DFT results

With PBE0@PBE, we obtain for an Al atom occupying a Ga lattice site (AlGa) in GaP (I-4m2) (under +2.4% of biaxial strain in the (001) plane, 1 in 16) a theoretical widest gap near the Fermi level of 2.492 eV and a theoretical gap between filled and empty levels of 2.492 eV. When undoped GaP (F-43m) is measured, the band gap is 2.26 eV (approximate).
With PBEsol, we obtain for a Te atom occupying a Cl lattice site (TeCl) in TlCl (Cmcm) (1 in 12) a net spin moment of the cell of 0.965 μB and a largest spin moment on one atom of 0.319 μB.
With PBE, we obtain for the (100) LaCeO₂Te surface (I4mm) (4.1 Å film) a surface energy of 0.63 J/m².
With r2SCAN, we obtain for a Mn atom occupying a Ru lattice site (MnRu) (next to 1 Ge, 6 Ru and 6 Si) in Ru₄GeSi₃ (R3) (25% Mn) (remark: doubtful: the moment doesn't fit the electron count, so bands are partly filled on this k-mesh) a net spin moment of the cell of 3.35 μB and a largest spin moment on one atom of 3.036 μB.